First-principles data

compound & system & theory & remark & result \\
\hline
amorphous In-Zn oxide (In:Zn = 1:3) & H atom (neighbours Zn at 1.77 Å (which has 3 O), In at 1.87 Å (5 O); nearest O at 2.55 and 2.69 Å) at an O vacancy holding one H (charge +1; as H on metal; the missing O was bonded to 3 In and 1 Zn; nearest metals Zn at 2.0 Å, In at 2.1 Å, In at 2.2 Å, In at 2.7 Å and Zn at 2.8 Å) & DFT (r2SCAN) & such values missed their lab check, which had only other elements; a learned potential made the glass & electric quadrupole coupling constant C_Q of the ²H nucleus 0.045 MHz; electric field gradient asymmetry parameter 0.62 \\
gaseous GaMe3(SMe2) & name: (dimethyl sulfide)trimethylgallium & ωB97X-D3(BJ) & - & zero point energy (ZPE) 5.054 eV \\
zinc blende Si$_{0.5}$Ge$_{0.5}$ & substitutional B impurity at the Si site complexed with a vacant Si site, an ordered alloy, charge -1, Cs symmetry, local vibrational mode: the highest of 3, mainly a stretch of Ge-B & RPBE at r²SCAN's lattice & another spin is lower in r2SCAN & harmonic frequency calculated in the 64-atom host supercell with one k-point 560 cm⁻¹ \\
MgF2(110) & reaction Mg* + 2 F* + Sn(acac)2(g) → Mg vacancy + MgF(acac)(g) + SnF(acac)(g) at a top Mg atom (originally bonded to 5 F), 1.58 nm² cell & r²SCAN+rVV10 & this method missed its lab check on which materials etch & energy of the overall reaction per atom removed 5.10 eV \\